Calculations on C4H8BrNO2 [P2_12_12_1] with r2SCAN+rVV10 yield a N 2p electron count per atom (filled states) of 3.9, a centroid of the occupied N 2p PDOS (E_VBM = 0) of -7.55 eV, a Br 4p electron count per atom (filled states) of 5.7 and a centroid of the occupied Br 4p PDOS (E_VBM = 0) of -0.27 eV.
Calculations on Bi4Ta3O14 [C2/c] with r²SCAN yield a Bi 6s electron count per atom (filled states) of 1.7, a mean energy of the filled bismuth 6s states measured from the Fermi level of -8.16 eV, a Bi 6p electron count per atom (filled states) of 1.2, a mean energy of the filled bismuth 6p states measured from the Fermi level of -4.01 eV, a Ta 5d electron count per atom (filled states) of 2.3 and a mean energy of the filled tantalum 5d states measured from the Fermi level of -4.15 eV.